DFT results

Task: estimate the PBEsol ΔSCF on r2SCAN+rVV10 geometries result for a surface Hf atom (bonded to 6 O, and to Cl of the adsorbate; 1.6 Å below the adsorbate-free surface's top heavy atom; one of 3 alike) beside intact adsorbed ZrCl4 on hydroxyl-covered monoclinic HfO2(-111) with OH densities of 2.3 nm⁻² (terminal) and 2.3 nm⁻² (bridging) (coverage 0.76 per nm²) (remark: its lab check passed, but had no case like this; at best metastable, as a reacted form is lower; a bond of the surface opens; less sure for a transition metal in a compound).
Answer: XPS chemical shift of Hf 4f7/2 from the substrate component 0.18 eV

Q: What does HSE06 ΔSCF on r2SCAN+rVV10 geometries give for a Hf atom (bonded to 4 F, and to O of the surface) of intact adsorbed HfF4 on silylated SiO2 (α-cristobalite, (101) face) with 2.4 –OSi(CH₃)₃ and 2.4 residual OH per nm² (coverage 0.61 per nm²) (remark: not checked against measurements; one of several forms of this termination; less sure for a transition metal in a compound)?
A: The Hf 4f7/2 binding energy shift relative to Hf bonded to 4 F in gas-phase HfF4 is -2.18 eV.